When Ag2 Ge1 O3 [P2$_1$2$_1$2$_1$] is calculated with r²SCAN, the calculated density is 6.50 g/cm^3, the energy above the convex hull of competing phases is 15 meV/atom and the cohesive energy per atom is 4.00 eV/atom.
We ran r²SCAN on Na1 O2 [Cmce] and found that its calculated density is 2.39 g/cm^3 and its cohesive energy per atom is 3.11 eV/atom. Measurements on Na1 O2 (Fm-3m) find a density of 2.2 g/cm³.
When delta′-NbN is calculated with r²SCAN, the calculated density is 8.33 g/cm^3, the cohesive energy per atom is 6.92 eV/atom and the DOS at the Fermi level is 0.172 per eV per atom. Experimentally, NbN (NaCl type, Fm-3m) has a cohesive energy of 7.405 eV per atom. Experimentally, NbN (fcc, Fm-3m) has a density of 8.47 g/cm³.
We ran r²SCAN on B16 Hf1 Y7 [P6/mmm] and found that its calculated density is 5.69 g/cm^3, its energy above the convex hull of competing phases is 18 meV/atom, its cohesive energy per atom is 6.26 eV/atom and its DOS at the Fermi level is 0.28 per eV per atom.